DFT results

Crystal  Symmetry  System  Method  Result
ZnAl4O7  C2/c  (201) surface, ending in Al over O, Al and 2 O  DFT (r2SCAN)  surface energy 1.28 J/m²
Ca2RhZn3(0001)  R-3m  top layer 3 Zn, then Ca  DFT (r2SCAN)  work function 4.36 eV